Calculations on a Ga atom (bonded to 5 O at 1.89 to 2.06 Å) in amorphous ternary oxide containing indium and gallium in a mole ratio of 1 to 2 (pristine, quenched model 1) with r2SCAN (remark: such values missed their lab check; a learned potential made the glass) yield a gallium-71 quadrupolar coupling C_Q of -20.5 MHz and an EFG tensor asymmetry of 0.14. With LAK on r2SCAN geometries, we obtain for a Ga atom (bonded to 4 O; 3.06 Å from the defect) at interstitial H (charge -1; as a hydroxyl; nearest metals Ga at 2.4 Å, In at 2.5 Å, In at 2.6 Å, In at 2.8 Å and Ga at 3.0 Å) in underdense amorphous InGaZnO4 of density 4.75 g/cm³ (remark: such values missed their lab check; a learned potential made the glass; it may ionize in a larger cell; metals trap two of the electrons, and in HSE06 such forms are almost never as stable as charge +1) a gallium-71 quadrupolar coupling C_Q of 16.8 MHz. With r2SCAN with semicore states, we obtain for a Ga atom (bonded to 4 O at 1.83 to 1.88 Å) in non-crystalline In–Ga–Zn oxide with [In]:[Ga]:[Zn] = 1:3:2 (pristine, quenched model 3) (remark: such values missed their lab check; a learned potential made the glass) a gallium-71 quadrupolar coupling C_Q of 22.1 MHz. Calculations on a Ga atom (with a share of the trapped electrons; neighbours O at 1.87, 1.91 and 1.97 Å; nearest metal Ga at 2.43 Å; 1.85 Å from the defect) at an O vacancy holding one H (charge -1; as H on metal; the missing O was bonded to 3 Ga; nearest metals Ga at 1.6 Å, Ga at 1.8 Å, Ga at 2.1 Å, Ga at 3.4 Å and Ga at 3.4 Å) in amorphous ternary oxide containing gallium and zinc in a mole ratio of 5 to 1 with LAK on r2SCAN geometries (remark: such values missed their lab check; a learned potential made the glass; metals trap two of the electrons, and in HSE06 such forms are almost never as stable as charge +1) yield a gallium-71 quadrupolar coupling C_Q of -32.0 MHz and an EFG tensor asymmetry of 0.37. With r2SCAN with semicore states, we obtain for a Ga atom (bonded to 4 O at 1.81 to 1.90 Å) in non-crystalline In–Ga–Zn oxide with [In]:[Ga]:[Zn] = 1:1:2 (pristine, quenched model 6) (remark: such values missed their lab check; a learned potential made the glass) a gallium-71 quadrupolar coupling C_Q of -13.9 MHz. With r2SCAN, we obtain for a Ga atom (bonded to 4 O; 3.53 Å from the defect) at interstitial H (charge -1; as a hydroxyl; nearest metals Zn at 2.3 Å, Ga at 2.3 Å, Ga at 2.5 Å, Ga at 3.2 Å and Zn at 3.3 Å) in amorphous ternary oxide containing gallium and zinc in a mole ratio of 1 to 1 (remark: such values missed their lab check; a learned potential made the glass; it may ionize in a larger cell; metals trap two of the electrons, and in HSE06 such forms are almost never as stable as charge +1; includes a lasting rearrangement of the glass) a gallium-71 quadrupolar coupling C_Q of -14.1 MHz and an EFG tensor asymmetry of 0.31. With r2SCAN, we obtain for a Ga atom (bonded to 5 O; 3.49 Å from the defect) at an O vacancy holding two H (charge +2; as one H on metal and a hydroxyl; the missing O was bonded to 2 In, 1 Ga and 1 Zn; nearest metals Zn at 1.9 Å, In at 2.2 Å, Ga at 2.4 Å, In at 2.6 Å and Zn at 3.2 Å) in non-crystalline In–Ga–Zn oxide with [In]:[Ga]:[Zn] = 2:1:2 (remark: such values missed their lab check; a learned potential made the glass; the sign means little, as η is near 1) a gallium-71 quadrupolar coupling C_Q of 24.9 MHz and an EFG tensor asymmetry of 0.98. With HSE06 on r2SCAN geometries, we obtain for a Ga atom (bonded to 4 O; 3.54 Å from the defect) at an O vacancy holding two H (charge 0; as two H on metals; the missing O was bonded to 1 Ga and 3 Zn; nearest metals Zn at 2.0 Å, Zn at 2.1 Å, Ga at 2.6 Å, Zn at 2.8 Å and Zn at 3.3 Å) in non-crystalline In–Ga–Zn oxide with [In]:[Ga]:[Zn] = 1:3:6 (remark: such values missed their lab check; a learned potential made the glass) a gallium-71 quadrupolar coupling C_Q of 16.3 MHz. Calculations on a Ga atom (with a share of the trapped electrons; neighbours O at 1.88, 1.88 and 1.88 Å; nearest metal In at 2.97 Å; 1.67 Å from the defect) at an O vacancy (charge 0; the missing O was bonded to 2 In and 1 Ga; nearest metals Ga at 1.7 Å, In at 1.9 Å, In at 2.0 Å, Ga at 3.7 Å and In at 3.7 Å) in amorphous ternary oxide containing indium and gallium in a mole ratio of 1 to 1 with LAK on r2SCAN geometries (remark: such values missed their lab check; a learned potential made the glass; the structure isn't a minimum in HSE06) yield a gallium-71 quadrupolar coupling C_Q of 12.8 MHz and an EFG tensor asymmetry of 0.50. Calculations on a Ga atom (bonded to 4 O; 2.51 Å from the defect) at an O vacancy holding one H (charge +1; as H on metal; the missing O was bonded to 1 In and 2 Ga; nearest metals Ga at 2.1 Å, Ga at 2.5 Å, In at 3.1 Å, Ga at 3.2 Å and Ga at 3.6 Å) in amorphous ternary oxide containing indium and gallium in a mole ratio of 2 to 1 with HSE06 on r2SCAN geometries (remark: such values missed their lab check; a learned potential made the glass) yield a gallium-71 quadrupolar coupling C_Q of -19.9 MHz. With LAK on r2SCAN geometries, we obtain for a Ga atom (bonded to 5 O; 3.93 Å from the defect) at interstitial H (charge +1; as a hydroxyl; nearest metals Zn at 2.3 Å, Zn at 2.3 Å, In at 2.6 Å, Ga at 2.8 Å and In at 3.0 Å) in non-crystalline In–Ga–Zn oxide with [In]:[Ga]:[Zn] = 2:1:1 (remark: such values missed their lab check; a learned potential made the glass) a gallium-71 quadrupolar coupling C_Q of 12.1 MHz. Calculations on a Ga atom (bonded to 4 O at 1.80 to 1.90 Å) in amorphous In-Ga-Zn oxide (In:Ga:Zn = 3:1:2) (defect-free, quenched sample 3) with LAK on r2SCAN geometries (remark: such values missed their lab check; a learned potential made the glass) yield a gallium-71 quadrupolar coupling C_Q of -16.3 MHz. Calculations on a Ga atom (with a share of the trapped electrons; neighbours O at 1.86, 1.91 and 1.97 Å; nearest metal Ga at 2.44 Å; 1.61 Å from the defect) at an O vacancy holding one H (charge -1; as H on metal; the missing O was bonded to 3 Ga; nearest metals Ga at 1.5 Å, Ga at 1.6 Å, Ga at 2.1 Å, Ga at 2.7 Å and Ga at 3.4 Å) in non-crystalline In–Ga–Zn oxide with [In]:[Ga]:[Zn] = 1:4:1 with LAK on r2SCAN geometries (remark: such values missed their lab check; a learned potential made the glass; metals trap two of the electrons, and in HSE06 such forms are almost never as stable as charge +1) yield a gallium-71 quadrupolar coupling C_Q of -29.3 MHz and an EFG tensor asymmetry of 0.74. Calculations on a Ga atom (bonded to 5 O; 3.90 Å from the defect) at an O vacancy (charge 0; the missing O was bonded to 2 Ga; nearest metals Ga at 1.3 Å, Ga at 1.6 Å, Ga at 3.0 Å, Ga at 3.5 Å and Ga at 3.7 Å) in amorphous Ga2O3 with LAK on r2SCAN geometries (remark: such values missed their lab check; a learned potential made the glass; includes a lasting rearrangement of the glass) yield a gallium-71 quadrupolar coupling C_Q of -19.1 MHz. Calculations on a Ga atom (bonded to 4 O; 3.08 Å from the defect) at an O vacancy holding one H (charge -1; as H on metal; the missing O was bonded to 1 In and 2 Ga; nearest metals In at 1.6 Å, Ga at 1.7 Å, Ga at 2.0 Å, Zn at 3.4 Å and In at 3.8 Å) in amorphous In-Ga-Zn oxide (In:Ga:Zn = 1:2:1) with LAK on r2SCAN geometries (remark: such values missed their lab check; a learned potential made the glass; metals trap two of the electrons, and in HSE06 such forms are almost never as stable as charge +1) yield a gallium-71 quadrupolar coupling C_Q of -18.6 MHz. Calculations on a Ga atom (bonded to 5 O; 3.41 Å from the defect) at interstitial H (charge +1; as a hydroxyl; nearest metals Ga at 2.4 Å, Ga at 2.7 Å, In at 2.7 Å, Zn at 2.8 Å and Ga at 2.9 Å) in non-crystalline In–Ga–Zn oxide with [In]:[Ga]:[Zn] = 2:3:1 with HSE06 on r2SCAN geometries (remark: such values missed their lab check; a learned potential made the glass) yield a gallium-71 quadrupolar coupling C_Q of 18.3 MHz.